Computed values

We ran LDA on Ba3TeS2 in Pnma (compare: mixture) and found that its band gap calculated within the local density approximation is 1.35 eV.
We ran LDA on InPt4Y in F-43m (compare: mixture) and found that its band gap calculated within the local density approximation is 0.00 eV.
We ran LDA on TiRu3O6 in R3 (compare: mixture) and found that its band gap calculated within the local density approximation is 0.00 eV.